Calculated properties

| crystal | case | method | remark | result |
|---|---|---|---|---|
| low-density a-InGaZnO4 model with ρ = 4.75 g·cm⁻³ | O atom (bonded to 2 In and 1 Ga; 2.83 Å from the defect) at an O vacancy holding one H (charge +1; as H on metal; the missing O was bonded to 3 In; nearest metals In at 1.9 Å, In at 2.1 Å, In at 2.1 Å, Zn at 3.2 Å and Zn at 3.4 Å) | DFT (r2SCAN) | such values missed their lab check; a learned potential made the glass | oxygen-17 quadrupolar coupling C_Q 2.98 MHz; EFG asymmetry parameter η 0.74 |
| the reaction CCHCH2CCCH2CH2CHO* → CCHCH2CCCH2CH2CO* + H* on Ir(211) | - | RPBE//rev-vdW-DF2 | - | Ea from the adsorbed reactant 0.47 eV |
| gaseous GaMe2(acac) | name: (acetylacetonato)dimethylgallium | binary-encounter-Bethe (BEB) theory on Hartree-Fock orbitals with an ωB97M-V threshold | not checked against measurements | total EI cross section (70 eV) 21.9 Å²; total EI cross section (100 eV) 21.8 Å²; total EI cross section (200 eV) 17.9 Å²; total EI cross section (500 eV) 10.9 Å²; total EI cross section (1000 eV) 6.73 Å² |
| gas-phase reaction PH2F → PH2 + F | - | PBE0-D3(BJ) | - | bond dissociation enthalpy, ΔH_298 447.6 kJ/mol; reaction entropy at 298 K and 1 bar 128 J/(mol K) |